Calculated properties

Within r2SCAN, RbCoNbS<sub>3</sub> (P2<sub>1</sub>/m, No. 11) is found to have a DOS-weighted average of E − E<sub>F</sub> over occupied S 3p states of -4.04 eV. Within r²SCAN+rVV10, NaMnUSe4 (Imma) is found to have a DOS-weighted average of E − E<sub>F</sub> over occupied Se 4p states of -2.58 eV.